{"compound": "NiPt3Si4", "space_group": "Pm", "method": "PET-OMat-S (machine-learned potential)", "formation energy [eV per atom]": -0.61}
{"compound": "Li2Au3Sn", "space_group": "C2/m", "method": "SevenNet-0 (machine-learned potential)", "lowest optical phonon at the zone centre (negative if imaginary) [cm⁻¹]": 41.38}
{"compound": "HZO", "space_group": "Pmmn", "system": "(100) facet, 7.2 Å thick film", "method": "DFT-PBEsol", "ionization potential [eV]": 5.88}
{"compound": "Ga2Al3P4As", "space_group": "Cm", "method": "HSE06@PBE", "calculated band gap [eV]": 2.21}